First-principles data

| compound | space group | system | functional | ionisation energy [eV] |
|---|---|---|---|---|
| bismuth antimonide (BiSb) | R3m, #160 | (11$\bar{2}$0) surface plane, 13.3-Å-thick slab | GGA-PBEsol | 4.45 |
| LiSbSe$_2$(0 1 0) surface | P2$_1$/m, #11 | 8.6-Å-thick slab | HSE06@PBE | 5.39 |